With SevenNet-l3i5 (machine-learned potential), we obtain for tetragonal MoNi4 (#87) a formation energy of -0.12 eV per atom.